compound, system, functional, remark, result
α-cristobalite SiO2(101) with 2.4 OSiMe3 and 2.4 OH per nm², "reaction O-H* + SiMe3(NMe2) → O-SiMe3* + HNMe2 (first ligand exchange), surface supercell of 1.63 nm²", r²SCAN+rVV10, this method missed its lab check on barriers, "activation energy with respect to the adsorbed reactant 0.55 eV; apparent activation energy (TS relative to the separated reactants) 0.04 eV; ΔE‡_rev (adsorbed products) 1.12 eV; overall activation energy, largest rise from any state to a later one, with desorption included 0.55 eV"
amorphous InGaZnO4, "O atom (neighbours Ga at 1.80 Å (which has 4 O), Zn at 1.86 Å (4 O), In at 2.18 Å (6 O); 2.37 Å from the defect) at interstitial H (charge 0; as H on metal; nearest metals Zn at 1.9 Å, In at 2.7 Å, Ga at 2.9 Å, Ga at 3.2 Å and In at 3.2 Å)", DFT-r2SCAN, a learned potential made the glass; the structure isn't a minimum in HSE06; this form is never the stable one in HSE06, s-channel spin population in the atom's projector augmented-wave sphere 0.005 electrons; p component of the local spin magnetization in the PAW sphere 0.123 electrons